Simulation summary

Within r2SCAN+rVV10, the initially clean SrO-terminated tetragonal SrTiO3(001) slab with 9.9 HBr per square nanometre adsorbed (1.21 nm² surface cell) (remark: a lower structure may exist; a rebuilt layer, which a real surface needn't reach; from a provisional projection) is found to have an average H–O ICOHP of added H bonded to 1 O of -9.38 eV and an ICOBI bond index of the H–O bonds, averaged over added H with O coordination number 1 of 0.77.
Within r2SCAN+rVV10, fluorinated alpha-Al2O3(0001) with 15.3 bridging F/nm², following adsorption of 5.8 HF/nm² (1.37 nm² surface cell) (remark: a rebuilt layer, which a real surface needn't reach; from a provisional projection) is found to have an average H–O ICOHP of added H bonded to 1 O of -8.97 eV and an ICOBI bond index of the H–O bonds, averaged over added H with O coordination number 1 of 0.71.